| crystal | symmetry | system | method | ²⁷Al nuclear quadrupole coupling constant (NQCC) [MHz] | atomic spin population (Voronoi partitioning) [electrons] |
|---|---|---|---|---|---|
| wurtzite AlN | P6_3mc, #186 | substitutional arsenic on the nitrogen site, charge +1, spin 1/2, about C3v symmetry, nucleus: Al with 4 N at 1.90 to 1.91 Å, 3.13 Å from the atom with the most spin | DD-PBE0 on HSE06 geometries | 1.11 | 0.004 |
| theta-Al2O3 | - | substitutional nitrogen on the oxygen site, charge +2, spin 1/2, on the O site with 3 Al at a mean 1.83 Å, about C1 symmetry, nucleus: Al with 3 O at 1.72 to 1.75 Å and 1 N at 1.91 Å, 1.91 Å from the atom with the most spin | DD-PBE0 on HSE06 geometries | 9.40 | 0.002 |